{"compound": "Ge2 Si3 Sn5", "space_group": "R3m, rhombohedral", "system": "at 2 GPa", "method": "PBEsol", "change in volume [%]": -3.476}
{"compound": "Al5 Ga1 P6", "space_group": "P-4m2, tetragonal", "system": "at 3 GPa", "method": "r2SCAN", "change in volume [%]": -3.060}
{"compound": "Cd1 Mg1 S2", "space_group": "R3m, rhombohedral", "system": "at 3 GPa", "method": "r2SCAN", "change in volume [%]": -4.401}
{"compound": "As1 Mg1 Na1 O4", "space_group": "I-4, tetragonal", "system": "at 5 GPa", "method": "r2SCAN", "change in volume [%]": -8.799}
{"compound": "F6 N1 O2 P1", "space_group": "Cmmm, orthorhombic", "system": "at 0.5 GPa", "method": "HSE06+D3", "change in volume [%]": -2.621}
{"compound": "chalcopyrite zinc silicon arsenide", "space_group": "I-42d, tetragonal", "system": "at 1.5 GPa", "method": "r2SCAN", "change in volume [%]": -1.847}
{"compound": "B2 N1 P1", "space_group": "I-42d, tetragonal", "system": "at 3 GPa", "method": "r2SCAN", "change in volume [%]": -1.198}
{"compound": "Al1 Ga1 N3 Sc1", "space_group": "I4mm, tetragonal", "system": "at 4 GPa", "method": "r2SCAN", "change in volume [%]": -1.678}
{"compound": "Al1 As1 In1 P1", "space_group": "P3m1, trigonal", "system": "at 1 GPa", "method": "r2SCAN", "change in volume [%]": -1.340}
{"compound": "Cs1 H2 I4 K1", "space_group": "I422, tetragonal", "system": "at 2 GPa", "method": "HSE06", "change in volume [%]": -15.51}
{"compound": "CaIn2SnO6", "space_group": "R3", "system": "at 12 GPa", "method": "HSE06", "change in volume [%]": -6.440}
{"compound": "Ga2 Y1 Zn2", "space_group": "I4/mmm, tetragonal", "system": "at 1.5 GPa", "method": "r2SCAN", "change in volume [%]": -1.671}
{"compound": "F6 K1 Rh1", "space_group": "R-3, rhombohedral", "system": "at 5 GPa", "method": "r2SCAN", "change in volume [%]": -13.47}
{"compound": "S3 Se3 Sn2 Ti1", "space_group": "P3m1, trigonal", "system": "at 1 GPa", "method": "r2SCAN+rVV10", "change in volume [%]": -3.100}
{"compound": "Mo2 Nb2 Rh1 Ta1", "space_group": "I4mm, tetragonal", "system": "at 12 GPa", "method": "r2SCAN", "change in volume [%]": -4.637}
{"compound": "Al5 As1 Sb4", "space_group": "R3m, rhombohedral", "system": "at 0.5 GPa", "method": "r2SCAN", "change in volume [%]": -0.835}
{"compound": "Ge1 La2 Mg1 O6", "space_group": "R-3, rhombohedral", "system": "at 5 GPa", "method": "HSE06", "change in volume [%]": -2.785}
{"compound": "Rb2LiIrI6", "space_group": "P-3m1", "system": "at 1 GPa", "method": "HSE06", "change in volume [%]": -9.064}
{"compound": "HfNi2Si2", "space_group": "I4/mmm", "system": "at 10 GPa", "method": "r2SCAN", "change in volume [%]": -4.663}
{"compound": "Ba1 Pt2 Zn2", "space_group": "I4/mmm, tetragonal", "system": "at 3 GPa", "method": "r2SCAN", "change in volume [%]": -3.053}
{"compound": "In2 Te1", "space_group": "R-3m, rhombohedral", "system": "at 8 GPa", "method": "r2SCAN", "change in volume [%]": -16.43}
{"compound": "O5 P1 Ta1", "space_group": "P4/nmm, tetragonal", "system": "at 20 GPa", "method": "r2SCAN", "change in volume [%]": -9.469}
{"compound": "Ca1 I1 O6 Rb1 Sr1", "space_group": "R3, rhombohedral", "system": "at 2.5 GPa", "method": "r2SCAN", "change in volume [%]": -3.714}
{"compound": "silicon disulfide", "space_group": "P3_221, trigonal", "system": "at 3 GPa", "method": "r2SCAN", "change in volume [%]": -6.674}
{"compound": "Li3PSe4", "space_group": "Pmn21", "system": "at 6 GPa", "method": "r2SCAN", "remark": "doubtful: two programs disagree under PBEsol", "change in volume [%]": -14.28}
{"compound": "chalcopyrite zinc silicon nitride", "system": "at 2.5 GPa", "method": "r2SCAN", "change in volume [%]": -1.097}
{"compound": "lanthanum yttrium oxide", "space_group": "P-3m1, trigonal", "system": "at 7.5 GPa", "method": "r2SCAN", "change in volume [%]": -5.096}
{"compound": "KAgZrF6", "space_group": "P312", "system": "at 5 GPa", "method": "r2SCAN", "change in volume [%]": -15.19}
{"compound": "lithium peroxide", "space_group": "P-6m2, hexagonal", "system": "at 8 GPa", "method": "r2SCAN", "change in volume [%]": -7.346}
{"compound": "Bi2 O6 Sr1 Zr1", "space_group": "R3, rhombohedral", "system": "at 6 GPa", "method": "r2SCAN", "change in volume [%]": -6.987}
{"compound": "Ni4Zn3Al", "space_group": "I4/mmm", "system": "at 7.5 GPa", "method": "r2SCAN", "change in volume [%]": -3.925}
{"compound": "dinickel boride", "space_group": "I4/mcm, tetragonal", "system": "at 1.5 GPa", "method": "r2SCAN", "change in volume [%]": -0.535}